Compound  Space group  Case  Functional  Result
AlB2-type ScB2  -  +1.5% uniaxial strain along [0001]  r2SCAN meta-GGA  near-Fermi-level density of states (DOS, window half-width ≈ 0.2 eV) 0.291 states/eV per atom; average electron speed at the Fermi level 6.254 10⁵ m/s; strain energy 2.730 meV atom⁻¹; σ_uniaxial (tensile > 0) 5.621 GPa
K2CaCl4  C2/m  -  HSE06 hybrid DFT  average electron effective mass 0.45 mₑ
GeSi  I4/mmm  -  DFT-LDA  V/N 17.1 Å^3/atom
Cs2PbCl2Br2  I4/mmm  -  DFT (PBEsol)  θD^el 124.7 K